DFT results

With GGA-PBEsol, we obtain for Hf₃FeMn₂Sb₆ in P-31m a mixing energy relative to MnHfSb₂ and FeHfSb₂ in the P-3m1 structure of 25.21 meV per atom, a Hill-averaged Poisson ratio of 0.276, a v_L (polycrystal) of 3.892 km s⁻¹, a v_t (polycrystal) of 2.165 km s⁻¹ and a Debye temperature from elastic constants of 260.7 K.